We ran HSE06 with spin-orbit coupling where it matters, at 300 K on GaAlGe2Si4Te2 [R-3m] and found that its electron density-of-states effective mass (HSE06) is 1.82 m_0. When the tetragonal VB(112) surface [I4<sub>1</sub>/amd] is calculated with DFT (r2SCAN), the surface energy per unit area is 3.5 J/m2. When orthorhombic GaO [Pnnm] is calculated with DFT (r2SCAN), the formation enthalpy is -1.7 eV/atom. When the orthorhombic NbMgB<sub>4</sub>(031) surface [Pmmm] is calculated with DFT (r2SCAN), the surface energy per unit area is 2.6 J/m2. When monoclinic Ag<sub>4</sub>SbPS<sub>6</sub> [Cm] is calculated with DFT (r2SCAN), the formation enthalpy is -0.2 eV/atom. We ran DFT (r2SCAN) on orthorhombic Hg<sub>2</sub>BaAs<sub>2</sub> [Pnma] and found that its volume per atom is 27 Å^3/atom. We ran r2SCAN+U with the gap of HSE06, with independent particles on triclinic PdCuO<sub>3</sub> [P-1] and found that its optical constant k of the film at 248 nm is 2.39 and its refractive index n of the film at 248 nm is 2.45. When the (210) surface of BiAl2Se4 [P4/nnc] is calculated with r2SCAN+rVV10, the surface energy per unit area is 0.4 J/m2.